Calculated properties

When electrons as charge carriers in double perovskite Cs2NaTbCl6 is calculated with r²SCAN+SOC, the Seebeck coefficient at 900 K (doping 1e+18 per cm³) is -774 μV/K, the Seebeck coefficient at 900 K (doping 1e+19 per cm³) is -576 μV/K, the Seebeck coefficient at 900 K (doping 1e+20 per cm³) is -379 μV/K and the Seebeck coefficient at 900 K (doping 1e+21 per cm³) is -188 μV/K.
When p-type carriers in BaMg2Al2N4 (space group Cm) is calculated with r²SCAN+SOC, the Seebeck coefficient at 900 K (doping 1e+18 per cm³) is 785 μV/K, the Seebeck coefficient at 900 K (doping 1e+19 per cm³) is 587 μV/K, the Seebeck coefficient at 900 K (doping 1e+20 per cm³) is 390 μV/K and the Seebeck coefficient at 900 K (doping 1e+21 per cm³) is 206 μV/K.
When electrons as charge carriers in ZnS2O7 (space group P-1) is calculated with HSE06+SOC, the Seebeck coefficient at 900 K (doping 1e+18 per cm³) is -559 μV/K, the Seebeck coefficient at 900 K (doping 1e+19 per cm³) is -362 μV/K and the Seebeck coefficient at 900 K (doping 1e+20 per cm³) is -176 μV/K.
We ran HSE06+SOC on p-type carriers in LaTiO2N (space group I212121) and found that its Seebeck coefficient at 900 K (doping 1e+18 per cm³) is 716 μV/K, its Seebeck coefficient at 900 K (doping 1e+19 per cm³) is 518 μV/K, its Seebeck coefficient at 900 K (doping 1e+20 per cm³) is 320 μV/K and its Seebeck coefficient at 900 K (doping 1e+21 per cm³) is 130 μV/K.
We ran HSE06+SOC on holes in Ca2Mg5Si8O22F2 (space group C2/m) and found that its Seebeck coefficient at 900 K (doping 1e+18 per cm³) is 773 μV/K, its Seebeck coefficient at 900 K (doping 1e+19 per cm³) is 575 μV/K, its Seebeck coefficient at 900 K (doping 1e+20 per cm³) is 376 μV/K and its Seebeck coefficient at 900 K (doping 1e+21 per cm³) is 178 μV/K.
We ran HSE06+SOC on p-type carriers in Ba4ZrTi3O12 (space group I4mm) and found that its Seebeck coefficient at 900 K (doping 1e+18 per cm³) is 782 μV/K, its Seebeck coefficient at 900 K (doping 1e+19 per cm³) is 584 μV/K, its Seebeck coefficient at 900 K (doping 1e+20 per cm³) is 386 μV/K and its Seebeck coefficient at 900 K (doping 1e+21 per cm³) is 199 μV/K.
When electrons in ZrPtSi (space group Pnma) is calculated with r²SCAN+SOC (remark: The undoped crystal's own electrons and holes change the coefficient by 10 μV/K or more up to 10²⁰ per cm³ at 300 K, up to 10²⁰ at 600 K and up to 10²¹ at 900 K, and the second set's often at heavier doping and lower temperature too. Those values hang on the overlap, and on giving electrons and holes the same relaxation time. HSE06 gives these bands no gap), the Seebeck coefficient at 900 K (doping 1e+18 per cm³) is -19 μV/K, the Seebeck coefficient at 900 K (doping 1e+19 per cm³) is -20 μV/K, the Seebeck coefficient at 900 K (doping 1e+20 per cm³) is -27 μV/K and the Seebeck coefficient at 900 K (doping 1e+21 per cm³) is -66 μV/K.
When electrons as charge carriers in NH4AsO2 (space group P21/c) is calculated with HSE06+SOC, the Seebeck coefficient at 900 K (doping 1e+18 per cm³) is -767 μV/K, the Seebeck coefficient at 900 K (doping 1e+19 per cm³) is -568 μV/K, the Seebeck coefficient at 900 K (doping 1e+20 per cm³) is -371 μV/K and the Seebeck coefficient at 900 K (doping 1e+21 per cm³) is -182 μV/K.
When electrons in Ba4RhSbO8 (space group Cmmm) is calculated with HSE06+SOC, the Seebeck coefficient at 900 K (doping 1e+18 per cm³) is -649 μV/K, the Seebeck coefficient at 900 K (doping 1e+19 per cm³) is -451 μV/K, the Seebeck coefficient at 900 K (doping 1e+20 per cm³) is -252 μV/K and the Seebeck coefficient at 900 K (doping 1e+21 per cm³) is -69 μV/K.
We ran r²SCAN+SOC on p-type carriers in Ba2Bi2S5 (space group C2/m) (remark: The undoped crystal's own electrons and holes change the coefficient by 10 μV/K or more up to 10¹⁸ per cm³ at 900 K, and the second set's often at heavier doping and lower temperature too. Those values hang on the gap, and on giving electrons and holes the same relaxation time. r2SCAN usually makes a gap too narrow. HSE06 gives these bands a gap of 1.28 eV) and found that its Seebeck coefficient at 900 K (doping 1e+18 per cm³) is 640 μV/K, its Seebeck coefficient at 900 K (doping 1e+19 per cm³) is 519 μV/K, its Seebeck coefficient at 900 K (doping 1e+20 per cm³) is 327 μV/K and its Seebeck coefficient at 900 K (doping 1e+21 per cm³) is 154 μV/K.
When p-type carriers in corundum (Al2O3) is calculated with r²SCAN+SOC, the Seebeck coefficient at 900 K (doping 1e+18 per cm³) is 887 μV/K, the Seebeck coefficient at 900 K (doping 1e+19 per cm³) is 688 μV/K, the Seebeck coefficient at 900 K (doping 1e+20 per cm³) is 490 μV/K and the Seebeck coefficient at 900 K (doping 1e+21 per cm³) is 293 μV/K.
We ran r²SCAN+SOC on electrons as charge carriers in K2Pt(CN)6 (space group P-31m) (remark: The electrons are so heavy that they may hop rather than move in bands, which the calculation assumes) and found that its Seebeck coefficient at 900 K (doping 1e+18 per cm³) is -799 μV/K, its Seebeck coefficient at 900 K (doping 1e+19 per cm³) is -600 μV/K, its Seebeck coefficient at 900 K (doping 1e+20 per cm³) is -401 μV/K and its Seebeck coefficient at 900 K (doping 1e+21 per cm³) is -197 μV/K.
We ran HSE06 on holes in Cs2NaHoCl6 (space group Fm-3m) and found that its Seebeck coefficient at 900 K (doping 1e+18 per cm³) is 838 μV/K, its Seebeck coefficient at 900 K (doping 1e+19 per cm³) is 640 μV/K, its Seebeck coefficient at 900 K (doping 1e+20 per cm³) is 441 μV/K and its Seebeck coefficient at 900 K (doping 1e+21 per cm³) is 244 μV/K.
We ran HSE06+SOC on holes in Mg2CdZn2Te5 (space group I-4m2) and found that its Seebeck coefficient at 900 K (doping 1e+18 per cm³) is 638 μV/K, its Seebeck coefficient at 900 K (doping 1e+19 per cm³) is 441 μV/K, its Seebeck coefficient at 900 K (doping 1e+20 per cm³) is 249 μV/K and its Seebeck coefficient at 900 K (doping 1e+21 per cm³) is 90 μV/K.
We ran r²SCAN+SOC on electrons as charge carriers in RbIn3Cr2O8(OH)6 (space group R-3m) (remark: The electrons are so heavy that they may hop rather than move in bands, which the calculation assumes) and found that its Seebeck coefficient at 900 K (doping 1e+18 per cm³) is -839 μV/K, its Seebeck coefficient at 900 K (doping 1e+19 per cm³) is -641 μV/K, its Seebeck coefficient at 900 K (doping 1e+20 per cm³) is -442 μV/K and its Seebeck coefficient at 900 K (doping 1e+21 per cm³) is -242 μV/K.
When p-type carriers in hexagonal RbZnF3 (space group P63/mmc) is calculated with r²SCAN+SOC (remark: The holes are so heavy that they may hop rather than move in bands, which the calculation assumes), the Seebeck coefficient at 900 K (doping 1e+18 per cm³) is 855 μV/K, the Seebeck coefficient at 900 K (doping 1e+19 per cm³) is 656 μV/K, the Seebeck coefficient at 900 K (doping 1e+20 per cm³) is 458 μV/K and the Seebeck coefficient at 900 K (doping 1e+21 per cm³) is 256 μV/K.
When p-type carriers in BaCO3 (space group Pmmn) is calculated with r²SCAN+SOC, the Seebeck coefficient at 900 K (doping 1e+18 per cm³) is 808 μV/K, the Seebeck coefficient at 900 K (doping 1e+19 per cm³) is 610 μV/K, the Seebeck coefficient at 900 K (doping 1e+20 per cm³) is 412 μV/K and the Seebeck coefficient at 900 K (doping 1e+21 per cm³) is 219 μV/K.
When p-type carriers in CaZnOSe (space group P63mc) is calculated with HSE06+SOC, the Seebeck coefficient at 900 K (doping 1e+18 per cm³) is 634 μV/K, the Seebeck coefficient at 900 K (doping 1e+19 per cm³) is 437 μV/K, the Seebeck coefficient at 900 K (doping 1e+20 per cm³) is 251 μV/K and the Seebeck coefficient at 900 K (doping 1e+21 per cm³) is 115 μV/K.
When electrons as charge carriers in BaLaCuSe3 (space group Cmcm) is calculated with r²SCAN+SOC, the Seebeck coefficient at 900 K (doping 1e+18 per cm³) is -586 μV/K, the Seebeck coefficient at 900 K (doping 1e+19 per cm³) is -388 μV/K, the Seebeck coefficient at 900 K (doping 1e+20 per cm³) is -199 μV/K and the Seebeck coefficient at 900 K (doping 1e+21 per cm³) is -59 μV/K.
We ran HSE06+SOC on electrons as charge carriers in ordered Sn0.5Si0.5Se2 (space group P-42c) and found that its Seebeck coefficient at 900 K (doping 1e+18 per cm³) is -474 μV/K, its Seebeck coefficient at 900 K (doping 1e+19 per cm³) is -285 μV/K and its Seebeck coefficient at 900 K (doping 1e+20 per cm³) is -131 μV/K.
We ran HSE06+SOC on p-type carriers in Li6AsS5I (space group Cc) and found that its Seebeck coefficient at 900 K (doping 1e+18 per cm³) is 730 μV/K, its Seebeck coefficient at 900 K (doping 1e+19 per cm³) is 531 μV/K, its Seebeck coefficient at 900 K (doping 1e+20 per cm³) is 334 μV/K and its Seebeck coefficient at 900 K (doping 1e+21 per cm³) is 147 μV/K.
When electrons as charge carriers in CaTaNbO6 (space group P-31c) is calculated with r²SCAN+SOC (remark: The electrons are so heavy that they may hop rather than move in bands, which the calculation assumes), the Seebeck coefficient at 900 K (doping 1e+18 per cm³) is -898 μV/K, the Seebeck coefficient at 900 K (doping 1e+19 per cm³) is -699 μV/K, the Seebeck coefficient at 900 K (doping 1e+20 per cm³) is -501 μV/K and the Seebeck coefficient at 900 K (doping 1e+21 per cm³) is -305 μV/K.
We ran HSE06 on p-type carriers in DyAlO3 (space group Pnma) and found that its Seebeck coefficient at 900 K (doping 1e+18 per cm³) is 849 μV/K, its Seebeck coefficient at 900 K (doping 1e+19 per cm³) is 651 μV/K, its Seebeck coefficient at 900 K (doping 1e+20 per cm³) is 453 μV/K and its Seebeck coefficient at 900 K (doping 1e+21 per cm³) is 259 μV/K.
We ran r²SCAN+SOC on electrons as charge carriers in CuIn2PSe2 (space group I-4m2) (remark: The undoped crystal's own electrons and holes change the coefficient by 10 μV/K or more up to 10¹⁸ per cm³ at 600 K and up to 10¹⁹ at 900 K, and the second set's often at heavier doping and lower temperature too. Those values hang on the gap, and on giving electrons and holes the same relaxation time. r2SCAN usually makes a gap too narrow. HSE06 gives these bands a gap of 0.77 eV) and found that its Seebeck coefficient at 900 K (doping 1e+18 per cm³) is -88 μV/K and its Seebeck coefficient at 900 K (doping 1e+19 per cm³) is -105 μV/K.